With r2SCAN, we obtain for Zn₂Co₅FeB₂ (P4/mbm) a nearest neighbours (Co–B) of 2.01 Å, a nearest neighbours (Fe–Co) of 2.39 Å and a nearest neighbours (Zn–B) of 2.43 Å.
Calculations on HfMg₂BiO₆ (R3) with r2SCAN yield a nearest neighbours (Hf–O) of 2.04 Å, a nearest neighbours (Mg–O) of 2.04 Å and a nearest neighbours (Bi–O) of 2.20 Å.
With r2SCAN, we obtain for Sc5ZrAs6 (C2/m) a permittivity at 633 nm (ε1) of 11 and a permittivity at 633 nm (ε2) of 13.
Calculations on Sc3MgPt4 (P4/mmm) with r2SCAN yield a states at Fermi level with spin-orbit coupling of 0.47 per eV per atom and a cohesive energy with spin-orbit coupling of 5.48 eV/atom.
Calculations on Y₄Te₃S₄ (C2/m) with r2SCAN+rVV10 yield an electron mass (at 2° from [10−1]) of 0.15 m_e, an electron mass (along b) of 2.7 m_e and an electron mass (at 2° from [101]) of 4.6 m_e.
Calculations on K3SmSi2O7 (P63/mcm) with r2SCAN yield an electron density of states mass of 0.58 m_e, an effective density of conduction states at 300 K of 1.1e+19 per cm³, a distance to the next conduction band of 0.50 eV, a hole mass of 2.4 m_e, a hole density of states mass of 2.7 m_e and an effective density of valence states at 300 K of 1.1e+20 per cm³.
With r2SCAN, we obtain for Ga₂CuNi (Pnma) a mean Bader charge (Ni) of -0.36 e, a mean Bader charge (Cu) of -0.15 e and a mean Bader charge (Ga) of 0.25 e.
With r2SCAN, we obtain for Rh₅Y₂As₂ (P4/mmm) an absorption of a small sphere in water (400 to 700 nm) of 17 μm²/μm³ and an absorption of a small sphere in water (700 to 1350 nm) of 3.8 μm²/μm³.
With r2SCAN, we obtain for Rh₅LaSb₂ (Immm) a volume of 18.7 Å³/atom.
Calculations on NbTiO₄ (Cmmm) with r2SCAN+U (remark: metallic, and in good metals electrons carry most of the heat) yield a bulk over shear modulus of 2.10, a longitudinal sound speed of 8.17 km/s, a transverse sound speed of 4.41 km/s, a mean sound speed of 4.92 km/s, a Debye temperature of 653 K and a minimum lattice thermal conductivity of 1.9 W/(m K).
With r2SCAN, we obtain for MgIr2Si2 (I4/mmm) a nearest neighbours (Ir–Si) of 2.37 Å and a nearest neighbours (Mg–Ir) of 2.94 Å.
Calculations on VPd2Pt (P4/mmm) with r2SCAN yield a magnetic moment of 0.00 μB/atom.
With r2SCAN+U shifted to the HSE06 gap, we obtain for CrSrLiF₆ (P312) a refractive index at long wavelengths of 1.46, an electronic permittivity of 2.13, a refractive index at 589 nm of 1.47, a birefringence at long wavelengths of 0.001, a birefringence at 589 nm of 0.001 and a Abbe number of 81.
With r2SCAN, we obtain for InAuNb₄C₂ (P6̄m2) a resistivity times mean free path along worst axis of 40.2 ×10⁻¹⁶ Ω m².
With r2SCAN+rVV10, we obtain for PuLiBr₄ (P2/m) an electron density of states mass of 27 m_e, an effective density of conduction states at 300 K of 3.4e+21 per cm³, a distance to the next conduction band of its spin of 0.21 eV, a hole density of states mass of 30 m_e, an effective density of valence states at 300 K of 4.1e+21 per cm³ and a distance to the next valence band of its spin of 0.09 eV.
With r2SCAN, we obtain for WTi (P2₁/m) an absorption of a small sphere in water (400 to 700 nm) of 14 μm²/μm³ and an absorption of a small sphere in water (700 to 1350 nm) of 4.9 μm²/μm³.